First-principles data

tetragonal CoFe₂ (I4/mmm) by hybrid DFT (HSE06) => mean density of states in a window of roughly ±0.2 eV centred on EF 0.259 states/eV per atom, spin polarization near EF -11.86 %, max. atomic spin moment ms 3.204 μB
tetragonal Al₄YSr (I4̄m2) by DFT (r2SCAN) => mean density of states in a window of roughly ±0.2 eV centred on EF 0.619 states/eV per atom
SiGa (Amm2) by DFT (LDA) => mean density of states in a window of roughly ±0.2 eV centred on EF 0.417 states/eV per atom
hexagonal Ga₂PdPtTi₂ (P6̄m2) by DFT (r2SCAN) => mean density of states in a window of roughly ±0.2 eV centred on EF 0.590 states/eV per atom
cubic AgTi (Pm3̄m) by AM05+SOC => mean density of states in a window of roughly ±0.2 eV centred on EF 1.118 states/eV per atom, max. atomic spin moment ms 0.663 μB, maximum absolute local orbital moment 0.003 μB
PtInSi (F-43m) by SG4 => mean density of states in a window of roughly ±0.2 eV centred on EF 0.343 states/eV per atom, average vF 9.270 10⁵ m/s, modulus of rigidity (Hill average) 17.73 GPa, Young's modulus E in the Hill approximation 50.91 GPa, elastic stiffness coefficient c11 164.6 GPa, elastic stiffness coefficient c12 116.1 GPa
cubic Ir₇Zr (Fm3̄m) by DFT (r2SCAN) => mean density of states in a window of roughly ±0.2 eV centred on EF 0.689 states/eV per atom
orthorhombic Ti₃N (Cmmm) by r2SCAN+D3(BJ)-ATM => mean density of states in a window of roughly ±0.2 eV centred on EF 0.571 states/eV per atom, average vF 3.067 10⁵ m/s, Drude plasma energy ħω_p averaged over directions 3.637 eV, product of resistivity and electron mean free path, averaged over directions 14.10 10⁻¹⁶ Ω m²
trigonal CuNb₂CS₂ (P3m1), at 5 GPa by DFT (r2SCAN) => mean density of states in a window of roughly ±0.2 eV centred on EF 0.246 states/eV per atom
Co3N (P6322) by AM05 => mean density of states in a window of roughly ±0.2 eV centred on EF 1.222 states/eV per atom, spin polarization near EF -43.50 %, max. atomic spin moment ms 0.843 μB
orthorhombic NiS₂ (Pnnm) by WC => mean density of states in a window of roughly ±0.2 eV centred on EF 0.746 states/eV per atom
orthorhombic InBaSi₂Ge (Imm2), on the lattice of BaInGa2Ge by optB88-vdW => mean density of states in a window of roughly ±0.2 eV centred on EF 0.473 states/eV per atom
monoclinic Sn₂SiGe₂ (Cm) by DFT-PBEsol => mean density of states in a window of roughly ±0.2 eV centred on EF 0.069 states/eV per atom, modulus of rigidity (Hill average) 34.34 GPa, Young's modulus E in the Hill approximation 85.80 GPa, Poisson's ratio (Voigt–Reuss–Hill average) 0.249, hardness (Vickers, empirical estimate) 5.186 GPa, isotropic aggregate VP 4.473 km s⁻¹
MnCo4Al2In (Pmmm) by HLE17 => mean density of states in a window of roughly ±0.2 eV centred on EF 0.476 states/eV per atom, spin polarization near EF 3.42 %, max. atomic spin moment ms 3.625 μB
tetragonal AuLiZr₂ (P4/mmm), on the lattice of Zr2PdAu by DFT (r2SCAN) => mean density of states in a window of roughly ±0.2 eV centred on EF 0.986 states/eV per atom, average vF 3.788 10⁵ m/s
trigonal Zn₂Pt (P3̄m1) by vdW-DF-C09 => mean density of states in a window of roughly ±0.2 eV centred on EF 0.421 states/eV per atom